| formula | space group | case | method | volume per atom [Å³/atom] |
|---|---|---|---|---|
| triclinic Zr2Hf4Mg3 | P-1, No. 2 | at 4 gigapascals | r2SCAN+SOC | 22 |
| hexagonal MoRuTi2N4 | P-6m2, No. 187 | - | GGA-PBEsol | 10 |
| rhombohedral KBrCl2 | R-3m, No. 166 | - | PET-MAD-S 1.6 (machine-learned potential) | 29 |
| tetragonal VTa2 | P4/nmm, No. 129 | - | HSE | 17 |
| monoclinic TaGaO4 | C2/m, No. 12 | - | r²SCAN | 12 |
| monoclinic Ge3Si6C | Cm, No. 8 | uniaxial [001] strain of +3% | r²SCAN | 19 |
| rhombohedral GaPdSrBa | R3m, No. 160 | at 2 gigapascals | PET-MAD-S 1.6 (machine-learned potential) | 33 |
| orthorhombic ordered Hg0.25Mg0.75Te | Amm2, No. 38 | uniaxial [001] strain of +1% | DFT-LDA | 33 |
| In4BSb5 | Imm2 | -0.5% biaxial strain in the (001) plane | PET-OMAD-S (machine-learned potential) | 30 |
| monoclinic Zn2CuAu2Hf | C2/m, No. 12 | - | r²SCAN | 16 |
| orthorhombic ordered Zn0.5Cd0.5S0.25Se0.5Te0.25 | Amm2, No. 38 | - | PET-OMat-S (machine-learned potential) | 27 |
| trigonal Ca2SrSe3 | P-3m1, No. 164 | - | PET-OMAD-S (machine-learned potential) | 27 |